At the r2SCAN level, Si3Ge (P-4m2) with Bi on 1.56% of the Ge sites (1.9×10²⁰ cm⁻³) (ordered alloy, periodic array of neutral dopants, at the undoped r2SCAN lattice, no spin-orbit coupling) (remark: not checked against measurements) shows an energy of the conduction valley at 0.33 of the way from Γ to Z relative to the band edge (undoped host) of 0.189 eV and a change on doping in the energy of the conduction valley at 0.33 of the way from Γ to Z relative to the band edge of 0.032 eV.